Calculated properties

formula & space group & method & calculated min. direct gap [eV] \\
\hline
CdGaAlTe$_4$ & No. 82 & HSE06 & 2.07 \\